compound  theory  remark  log10 of the forward rate coefficient in s⁻¹ at 200 °C  log10 of the forward rate coefficient in s⁻¹ at 300 °C  log10 of the forward rate coefficient in s⁻¹ at 400 °C  base-10 logarithm of the per-site reverse rate constant in s⁻¹ at 300 °C and unit coverages
CH3C(O)CC(CH)O* dissociation to CH2C(O)CC(CH)O* + H* at the (211) surface of iridium  harmonic transition-state theory on rev-vdW-DF2  this method missed its lab check on barriers  6.0  7.1  7.8  2.9
surface decomposition of SiClCH3* to SiCH3* + Cl* on the Si termination of tetragonal-phase WSi2(112)  harmonic transition-state theory on rev-vdW-DF2  this method missed its lab check on barriers  9.2  9.8  10.2  7.2